r2SCAN run on LaPdCd2 (Cmcm) finished: mean energy of a set of vacancies = 1.22 eV